{"compound": "B6Ni3Y2 (010)", "space_group": "Cmmm", "system": "d_slab = 12.9 Å", "method": "r2SCAN", "mean nearest-neighbor separation [angstrom]": 1.977, "film thickness t from the outermost nuclear positions [angstrom]": 12.19, "closest atom–atom distance [angstrom]": 1.647}